DFT results

crystal & symmetry & system & method & remark & result & expt. \\
\hline
cesium hydrosulfide & I4/m & (101) surface plane, 12.0 Å film & hybrid DFT (HSE06) & - & electron affinity χ 0.95 eV & - \\
calcium metaniobate & C2/m & - & DFT (PBEsol) & - & calculated smallest valence-to-conduction band gap at the same k-point 3.673 eV & - \\
SiC & Cm & (010) surface, 4.4 Å film & WC & doubtful: the gap is so narrow that the bands may be crossed or inverted & calculated band gap E$_g$ 0.06 eV & bulk SiC (4H, P63mc): band gap = 3.2 eV (indirect) \\
MgHf$_4$N$_5$ & - & (001) film, about 9 Å thick ({100} on the underlying cubic axes), with Ca for the outermost Mg & DFT (PBEsol) & - & work function 1.74 eV & - \\
Ca$_2$Ir$_2$Ga & Immm & (100) surface plane, 4.0 Å film & DFT (r2SCAN) & - & density of states within about 0.2 eV of the Fermi energy 0.794 states/eV per atom & - \\
Ga$_4$Al$_2$P$_3$Sb$_3$ & Pm & $\mathrm{Al_{Ga}}^{0}$ center (next to 3 P and 1 Sb), 24-atom cell, from the pure elements & DFT (r2SCAN) & - & ΔE$_f$ -0.37 eV & - \\
Ca$_2$Pd$_6$Ge$_3$ & P31m & $\mathrm{Pd_{Ge}}^{0}$ center, 33-atom cell, from the pure elements & DFT (r2SCAN) & - & ΔE$_f$ 1.39 eV & - \\
YMn₈Fe₄ & Immm & Zn replacing Mn (14-fold site), site fraction 1/16 & PBEsol+DMFT & - & largest persistent d-electron local moment in the paramagnet 1.557 μ_B; max. instantaneous d moment 2.497 μ_B & - \\
RbAgInCl$_6$ & C2 & (100) surface plane, 10.4 Å film & r2SCAN+D3(BJ)-ATM & - & surface energy per unit area 0.20 J/m2 & - \\
ZrPd2Au & I4/mmm & (100) surface, 8.1 Å film & EAM (force field) & - & surface energy per unit area 1.46 J/m2 & - \\
MgNi$_2$Cu$_3$ & R$\bar{3}$m & - & BEEF-vdW & - & density of states within about 0.4 eV of the Fermi energy 0.639 states/eV per atom & - \\
ordered Cd$_{0.6}$Zn$_{0.4}$S$_{0.6}$Te$_{0.4}$ & Cm & - & r2SCAN+D3(BJ)-ATM+SOC & - & harmonic mean of the directional hole effective masses 0.281 m₀ & - \\
AgAuS$_2$ & P$\bar{1}$ & $\mathrm{Zn_{Ag}}$ center, 1 in 9 & hybrid DFT (HSE06) & doubtful: a missing or small moment may come from starting with too little spin, or none & calculated electronic gap between occupied and empty levels 0.000 eV & - \\
3R-copper aluminum oxide & - & $\mathrm{Ga_{Cu}}$ center, 1 in 7 & r2SCAN+D3(BJ)-ATM & - & energy of substitution 0.45 eV & - \\
BaZnO2 & Pna21 & (100) surface, 15.8 Å film & hybrid DFT (HSE06) & - & ionization potential (IP) 3.61 eV & - \\
Zr$_6$In$_2$N & Fm$\bar{3}$m & (111) surface plane, 20.6 Å film & r2SCAN+SOC & - & density of states within about 0.2 eV of the Fermi energy 1.189 states/eV per atom & - \\
Ga$_6$AlP$_6$As & R3m & $\mathrm{P_{Ga}}^{0}$ center (site 5 of 6), 42-atom cell & DFT (PBEsol) & - & calculated largest eigenvalue gap in the neighborhood of the Fermi level 0.243 eV; calculated electronic gap between occupied and empty levels 0.072 eV & - \\
Sc$_3$AgAl$_3$Ge$_2$ & P$\bar{6}$2m & (10$\bar{1}$0) surface plane, 5.8 Å film & hybrid DFT (HSE06) & - & calculated band gap E$_g$ 0.00 eV & - \\
K$_2$NaNbSe$_4$ & I$\bar{4}$2m & (100) surface plane, 8.0 Å film & hybrid DFT (HSE06) & doubtful: the cells may differ in a second way, such as a distortion that only some of them made, so their differences needn't come from the stated change & film thickness t from the outermost nuclear positions 6.987 angstrom; minimum atomic pair distance r$_{min}$ 2.385 angstrom & - \\
Ca4Ag3Ge & R-3m & Si substituting for Ge, 1 in 4 & DFT (r2SCAN) & - & lattice parameter along the a axis 5.150 angstrom; c lattice constant 25.61 angstrom; ⟨d⟩ from the doped site to its 8 NNs 3.126 angstrom; change in cell volume per atom -0.136 % & - \\
Mg$_2$OS & I$\bar{4}$2d & - & r2SCANh & - & calculated band gap E$_g$ 3.87 eV & - \\
Rb$_4$BeP$_2$ & R$\bar{3}$m & (11$\bar{2}$0) surface plane, 14.4 Å film & sX-LDA & - & calculated band gap E$_g$ 0.51 eV & - \\
Rb$_2$KTlBr$_4$ & P2/m & $\mathrm{V_{Rb}}^{0}$ center (site 2 of 2), 32-atom cell & DFT (PBEsol) & doubtful: the moment doesn't fit the electron count, so bands are partly filled on this k-mesh & net μ$_{spin}$ per cell 0.735 μ_B; highest spin moment of any atom 0.049 μ_B & - \\
Sc$_5$CoGa$_4$ & P4/mmm & (110) surface plane, 6.8 Å film & hybrid DFT (HSE06) & doubtful & work function 4.00 eV & - \\